Calculated properties

Compound  Space group  Functional  Remark  Result
K5Li2EuF10  Pnma, No. 62  DFT (r2SCAN)  -  highest phonon frequency 618 cm-1; highest longitudinal phonon frequency at gamma 617 cm-1; mean phonon frequency 231 cm-1; Debye temperature of the mean phonon frequency 443 K; widest phonon gap 66 cm-1; zero point energy 43.0 meV/atom
ScBe5  P6/mmm  DFT (r2SCAN)  -  highest phonon frequency 710 cm-1; mean phonon frequency 447 cm-1; Debye temperature of the mean phonon frequency 857 K; widest phonon gap 0 cm-1; zero point energy 83.1 meV/atom; isochoric specific heat at 298 K 1.13 J/(g K)
CaNi(CO3)2  R-3, No. 148  r²SCAN+U  -  highest phonon frequency 1559 cm-1; highest longitudinal phonon frequency at gamma 1559 cm-1; mean phonon frequency 563 cm-1; Debye temperature of the mean phonon frequency 1079 K; widest phonon gap 310 cm-1; zero point energy 104.6 meV/atom
Ca2Pd2Ag  Immm, No. 71  DFT (r2SCAN)  -  highest phonon frequency 226 cm-1; mean phonon frequency 125 cm-1; Debye temperature of the mean phonon frequency 239 K; widest phonon gap 7 cm-1; zero point energy 23.2 meV/atom; isochoric specific heat at 298 K 0.301 J/(g K)
MgP2  P4_32_12, No. 96  DFT (r2SCAN)  -  highest phonon frequency 471 cm-1; highest longitudinal phonon frequency at gamma 466 cm-1; mean phonon frequency 272 cm-1; Debye temperature of the mean phonon frequency 522 K; widest phonon gap 43 cm-1; zero point energy 50.6 meV/atom
β-Ta3Ge  -  DFT (r2SCAN)  -  highest phonon frequency 284 cm-1; mean phonon frequency 157 cm-1; Debye temperature of the mean phonon frequency 302 K; widest phonon gap 41 cm-1; zero point energy 29.2 meV/atom; isochoric specific heat at 298 K 0.153 J/(g K)
MgVF6  P-1  r²SCAN+U  -  highest phonon frequency 743 cm-1; highest longitudinal phonon frequency at gamma 743 cm-1; mean phonon frequency 317 cm-1; Debye temperature of the mean phonon frequency 607 K; widest phonon gap 47 cm-1; zero point energy 58.9 meV/atom
La2O2(SeO4)  C2/c, No. 15  DFT (r2SCAN)  -  highest phonon frequency 916 cm-1; highest longitudinal phonon frequency at gamma 915 cm-1; mean phonon frequency 343 cm-1; Debye temperature of the mean phonon frequency 657 K; widest phonon gap 316 cm-1; zero point energy 63.7 meV/atom
Ba3TiIr2O9  P63/mmc  DFT (r2SCAN)  may be too low, without LO-TO splitting  highest phonon frequency 755 cm-1
Ca4GeSi  R-3m, No. 166  DFT (r2SCAN)  -  highest phonon frequency 279 cm-1; highest longitudinal phonon frequency at gamma 276 cm-1; mean phonon frequency 161 cm-1; Debye temperature of the mean phonon frequency 310 K; widest phonon gap 0 cm-1; zero point energy 30.0 meV/atom
CuVO3F  P-1, No. 2  DFT (r2SCAN)  -  highest phonon frequency 1038 cm-1; highest longitudinal phonon frequency at gamma 1038 cm-1; mean phonon frequency 372 cm-1; Debye temperature of the mean phonon frequency 713 K; widest phonon gap 120 cm-1; zero point energy 69.1 meV/atom
RbAuF4  I4/mcm, No. 140  DFT (r2SCAN)  -  highest phonon frequency 632 cm-1; highest longitudinal phonon frequency at gamma 632 cm-1; mean phonon frequency 232 cm-1; Debye temperature of the mean phonon frequency 445 K; widest phonon gap 291 cm-1; zero point energy 43.1 meV/atom